Simulation summary

1. Cr$_{3}$Ga [Pm$\bar{3}$n]: r2SCAN density of states N(E) averaged over approximately E$_{F}$ ± 0.4 eV 0.635 states/eV per atom